Computed values

crystal & symmetry & functional & direct absorption onset at α = 1 μm⁻¹ [eV] & calculated absorption onset relative to the band gap [eV] & direct absorption onset at α = 10 μm⁻¹ [eV] & optical absorption coefficient for vertical transitions at a wavelength of 589 nm [per μm] & η_max of an ideal 0.5 μm thick solar cell (direct transitions only) [%] \\
\hline
RbH2ICl8 & P-1 & r2SCAN+rVV10 shifted to the HSE06 gap & 3.22 & 0.01 & 3.25 & 0.00 & 2.7 \\